We ran DFT (r2SCAN) on CaYIn₄ (space group No. 47) and found that its lightness (L*) is 83, its CIELAB a* is 0.00, its yellowness (b*) is 3 and its CIELAB chroma C* is 3.

We ran r2SCAN+rVV10 on Au₂SnTe (space group No. 11) and found that its lightness (L*) is 83, its CIELAB a* is 0.00, its yellowness (b*) is 4 and its CIELAB chroma C* is 4.

When Pb₂P₃O₁₀ (space group No. 8) is calculated with DFT (r2SCAN), the lightness (L*) is 32, the CIELAB a* is 2, the yellowness (b*) is -2 and the CIELAB chroma C* is 3.

When Zr₂Ni₃Si₅ (space group No. 72) is calculated with DFT (r2SCAN), the lightness (L*) is 76, the CIELAB a* is 2, the yellowness (b*) is 2 and the CIELAB chroma C* is 3.

When Fe₂BeP (space group No. 225) is calculated with DFT (r2SCAN), the lightness (L*) is 77, the CIELAB a* is -8, the yellowness (b*) is 0.00 and the CIELAB chroma C* is 8.

We ran DFT (r2SCAN) on Cu₄Zn₅Ga (space group No. 12) and found that its lightness (L*) is 88, its CIELAB a* is 0.00, its yellowness (b*) is 7 and its CIELAB chroma C* is 7.

We ran DFT (r2SCAN) on CaNi₂As₂ (space group No. 139) and found that its lightness (L*) is 77, its CIELAB a* is -8, its yellowness (b*) is 14 and its CIELAB chroma C* is 16.

When Mg4RhAg3 (space group P4/mmm) is calculated with DFT (r2SCAN), the lightness (L*) is 86, the CIELAB a* is 4, the yellowness (b*) is 0.00 and the CIELAB chroma C* is 4.

When Sr₃Ac₂N₄ (space group No. 12) is calculated with DFT (r2SCAN), the lightness (L*) is 61, the CIELAB a* is -8, the yellowness (b*) is 2 and the CIELAB chroma C* is 8.

We ran DFT (r2SCAN) on Ca₃Pd₂Zn₄ (space group No. 12) and found that its lightness (L*) is 87, its CIELAB a* is -4, its yellowness (b*) is 9 and its CIELAB chroma C* is 9.

We ran DFT (r2SCAN) on CeMg₃ (space group No. 225) and found that its lightness (L*) is 81, its CIELAB a* is 1, its yellowness (b*) is 0.00 and its CIELAB chroma C* is 1.

When MgRuBi (space group P4/nmm) is calculated with DFT (r2SCAN), the lightness (L*) is 68, the CIELAB a* is 1, the yellowness (b*) is 1 and the CIELAB chroma C* is 2.